Within RPBE, inverse trirutile Cr2WO6 (space group P42/mnm) (no spin) is found to have a computed bandgap energy of 0.00 eV.
Al2GaP3 (space group C222) (-1% isotropic strain within the (010) plane) was studied in PBE0@PBE, where its computed bandgap energy equals 2.83 eV.
Within hybrid DFT (HSE06), SnPbLa2O6 (space group R-3) is found to have a computed bandgap energy of 3.61 eV.
SnSi5Ge6 (space group Pmm2) was studied in DFT-PBE, where its computed bandgap energy equals 0.20 eV.